Simulation summary

Task: estimate the MACE-MPA-0 (machine-learned potential) result for TiGaCu2S4 (I-4, No. 82).
Answer: elastic constant C44 29.16 GPa, Poisson's ratio (Hill average) 0.358, longitudinal speed of sound in a polycrystal 5.050 km/s, transverse speed of sound in a polycrystal 2.373 km/s and elastic Debye temperature 296.3 K

Q: What does LDA give for Ti3Sn (Cmcm)?
A: The density of states within about 0.2 eV of the Fermi level is 0.919 states/eV per atom.

Q: What does r²SCAN give for Ir3RuO8 (Immm, No. 71) (-2% biaxial strain in the (100) plane)?
A: The lattice constant a is 6.405 Å, the lattice constant b is 6.235 Å, the lattice constant c is 6.239 Å, the density is 10.74 g/cm³, the mean distance to the nearest neighbour is 1.935 Å and the shortest distance from Ir to its first shell of neighbours is 1.936 Å.

Q: What does HSE give for beta-CdUO4 (+2.4% uniaxial strain along [001], other dimensions held)?
A: The theoretical smallest direct gap is 3.852 eV.

Q: What does PET-OMat-S (machine-learned potential) give for Co5Pd4 (I4/mmm, No. 139) (remark: without LO-TO splitting)?
A: The top optical phonon is 250 cm⁻¹.

Q: What does r2SCAN+SOC give for Pb10Ca3Sr3 (C2, No. 5)?
A: The density of states within about 0.4 eV of the Fermi level is 0.443 states/eV per atom.

Task: estimate the BEEF-vdW result for Hg3Zn4Te7 (R3m) (-1.5% biaxial strain in the (0001) plane).
Answer: energy relative to the unstrained cell 3.346 meV/atom and mean in-plane stress, positive in tension -1.038 GPa

Q: What does LDA give for CAl4Cl6O (R3m, No. 160) (at 1 GPa)?
A: The theoretical band gap is 2.27 eV.

Q: What does HSE give for monoclinic BaBiO3 (C2/m) (at 3 GPa)?
A: The theoretical smallest direct gap is 2.071 eV.

Q: What does HSE06+D3(BJ) give for SnVSe3Te (Pm, No. 6) (on the lattice of VPtSe3Te)?
A: The theoretical band gap is 0.00 eV.

Q: What does PBEsol+DMFT give for Ni4CuCo3 (P4/mmm, No. 123) (on the lattice of Co3CuAl4)?
A: The largest lasting moment of a d shell in the paramagnet is 1.691 μB and the largest instantaneous moment of a d shell is 1.895 μB.

Task: estimate the rVV10 result for Cd2PbSnBr4I4 (P-1, No. 2) (+2.25% biaxial strain in the (100) plane).
Answer: mean electron mass 0.33 electron masses

Q: What does r²SCAN give for Ni3Pt2Co2 (R-3m, No. 166) (-3.6% uniaxial strain along [1-100], other dimensions held)?
A: The net moment is 0.94 μB per atom.

Q: What does GGA-PBEsol give for Zn3Cd3S2Se4 (P3m1, No. 156)?
A: The bulk modulus is 61 GPa.

Q: What does GGA-PBEsol give for LaYCN2O2 (P3m1) (remark: doubtful)?
A: The mean electron mass is 1.50 electron masses.

Q: What does r²SCAN give for In5Ga3P4As4 (R3m)?
A: The volume is 25.0 Å³ per atom.